Calculations on Cs₃MnI₅ (space group I4/mcm) with DFT-HSE06 yield a sizes of the largest moments within atomic spheres (Mn) of 4.50 μB. With DFT-HSE06, we obtain for Li4CoPoO6 (space group C2) a sizes of the largest moments within atomic spheres (Co) of 2.63 μB. Calculations on LiTl2CoF6 (space group Immm) with DFT-HSE06 yield a sizes of the largest moments within atomic spheres (Co) of 3.21 μB and a sizes of the largest moments within atomic spheres (F) of 0.11 μB. With DFT-HSE06, we obtain for K₃UBr₆ (space group P2₁/c) a sizes of the largest moments within atomic spheres (U) of 2.78 μB.